Computed values

Calculations on the tetragonal ZrO2 (100) surface (9.0 Å thick film) with rSCAN yield a computed band gap of 3.49 eV. As measured, bulk ZrO2 (tetragonal, P42/nmc) has a band gap of 5.8 eV.

With HSE06@PBE, we obtain for 2H-SnS2 a computed band gap of 2.05 eV. Measurements on it find a band gap of 2.1 eV (n-type).

With optB88-vdW, we obtain for Ge2BiSb3Te2Se6 in Cm (remark: doubtful: the gap is so narrow that the bands may be crossed or inverted) a computed band gap of 0.08 eV.

With HSE06, we obtain for TiSiO4 in Cmmm a computed band gap of 2.67 eV.